Al(hfac)(CH3)2 adsorbed on Rh(100) (hfac: hexafluoroacetylacetonate) was studied in rev-vdW-DF2, where its internal O-C bond length of the adsorbate equals 1.39 angstrom, its max. C-C bond length (adsorbate) equals 1.53 angstrom and its max. C-F bond length (adsorbate) equals 1.36 angstrom.